| compound | case | functional | remark | result |
|---|---|---|---|---|
| a-GaZnO (Ga:Zn = 1:1) | Zn atom (neighbours O at 1.92, 1.92 and 2.00 Å; nearest metal Ga at 2.68 Å; 1.82 Å from the defect) at an O vacancy (charge +1; the missing O was bonded to 1 Ga and 2 Zn; nearest metals Ga at 1.6 Å, Zn at 1.8 Å, Zn at 2.3 Å, Ga at 3.1 Å and Ga at 3.5 Å) | HSE06 on r2SCAN geometries | not checked against measurements; a learned potential made the glass; the isotropic part lacks core polarization; this form is never the stable one in HSE06 | isotropic HFCC of ⁶⁷Zn 85.0 MHz; principal ⁶⁷Zn HFCC (smallest in magnitude) 73.0 MHz; principal ⁶⁷Zn HFCC (middle in magnitude) 78.0 MHz; largest-magnitude ⁶⁷Zn A-tensor principal component 103 MHz |
| orthorhombic Hf0.5Zr0.5O2 (Pbcn, nonpolar) doped with 6.25 cation% Sc and 3.12 anion% F | stress-free, one quasi-random Hf15Zr15Sc2O62F2 cell | r2SCAN+rVV10 | not checked against measurements | E − E_Pca2_1 95.1 meV per formula unit |
| polar orthorhombic (Pca21) ZrO2 with Ba on 3.12% of the cation sites and compensating vacancies on 1.56% of the O sites | (111) film at +3% biaxial strain, one quasi-random Zr31BaO63 cell, lowest unconstrained path found for polarization reversal in 32 formula units | r2SCAN+rVV10 | - | volume per cation at the transition state 35.09 Å^3; theoretical band gap (at the transition state) 4.20 eV |
| 3C-SiC | complex of a Si vacancy and O incorporated on the C sublattice, 3C polytype, charge 0, spin 1, about C3v symmetry, nucleus: O with 3 Si at 1.83 Å, part of the defect, 3.46 Å from the atom with the most spin | DD-PBE0 on HSE06 geometries | - | isotropic ¹⁷O hyperfine constant A_iso 3.92 MHz; A_dip(¹⁷O) (A∥ = A_iso + 2A_dip) 0.05 MHz; ¹⁷O NQCC 7.05 MHz; atomic spin population (Voronoi partitioning) 0.002 electrons |
| clean Mo(110) surface | reaction C6H6 → C6H5* + H* (by C-H scission), 1.12 nm² cell | r2SCAN+rVV10 | this method missed its lab check on barriers | ΔE‡ (from the adsorbed state) 0.93 eV; apparent barrier (transition state vs. separated reactants) -1.87 eV |
| isolated neutral Se–La atom pair | lowest electronic state found, relative to the separate atoms | scalar-relativistic MP2 | not checked against measurements | interatomic potential at 1.8 Å 5.351 eV; interatomic potential at 2 Å -1.343 eV; interatomic potential at 2.2 Å -4.332 eV |
| RuCpEt(CO)2 adsorbed on hydroxylated α-Al2O3(0001), with 15.3 bridging OH per nm² | coverage 0.73 per nm², intact | r2SCAN+rVV10 | - | surface preparation energy (distortion to the adsorption geometry) 0.05 eV; adsorbate distortion energy 0.02 eV; interaction energy between the distorted adsorbate and distorted surface -0.92 eV; nonlocal dispersion contribution to the adsorption energy -0.48 eV |
| O at an interstitial site in amorphous In-Ga oxide (In:Ga = 1:1 at. ratio) | at a site where it rests at charge 0 as a peroxide ion, with O bonded to In at 2.24 Å, In at 2.39 Å, In at 2.63 Å, and O bonded to In at 2.13 Å, In at 2.17 Å, Ga at 2.34 Å, Fermi level at the conduction band minimum, against ½O2 | DFT-r2SCAN | a learned potential made the glass; not checked against measurements, and a related check on crystals missed; a single hole may be bound too weakly; one site in one model; a lower form of another sort isn't counted | formation energy in charge state -1 0.12 eV |
| zircon-type HfSiO4 | Si vacancy, charge -1, spin 1/2, about C1 symmetry, nucleus: O with 1 Si at 1.63 Å and 2 Hf at 2.14 to 2.22 Å, 2.65 Å from the atom with the most spin | DFT-HSE06 | - | ¹⁷O principal hyperfine coupling constant (smallest in magnitude) -3.61 MHz; ¹⁷O HFC principal value A_ii (second largest in magnitude) -3.75 MHz; ¹⁷O HFC principal value A_ii (greatest in magnitude) -13.5 MHz; core-polarization contribution to the ¹⁷O isotropic hyperfine coupling constant 2.35 MHz |
| O at the coincidence interface of W(001) with TiN(001) | one solute atom per 0.80 nm², matched at 8:9 surface cells, rotated by 45°, TiN strained by -0.2% and -0.2% | DFT-PBEsol | the same calculation in r2SCAN missed its lab check; an idealized interface, with no sites tried inside the TiN | solute-induced change in the work of separation per solute atom in the Rice-Wang model, solute on the W side after fracture (negative = embrittling) -1.40 eV |
| Si | complex of C in an interstitial position and Au at a substitutional site, charge -2, spin 1/2, about Cs symmetry, nucleus: Si with 4 Si at 2.34 to 2.36 Å, 3.23 Å from the atom with the most spin, mean of 2 alike | DFT-HSE06 | the isotropic part lacks core polarization | ²⁹Si HFC A_xx (principal value of smallest magnitude) -26.5 MHz; median-magnitude eigenvalue of A(²⁹Si) -27.4 MHz; largest-magnitude principal component of A(²⁹Si) -37.2 MHz |
| a-In2O3 | O atom (neighbours In at 2.12 Å (which has 6 O), In at 2.12 Å (6 O), In at 2.13 Å (6 O)), defect-free, quenched sample 4, 1 eV broadening, energy scale calibrated to ZnO's measured peak | r2SCAN with half a core hole | not checked against measurements; a learned potential made the glass | peak absorption cross section at the oxygen K edge (1st peak out of 3) 1.20 Mb; O K-edge XAS peak cross-section (peak 2 of 3) 0.80 Mb; peak absorption cross section σ_peak at the oxygen K edge (3rd peak out of 3) 0.88 Mb |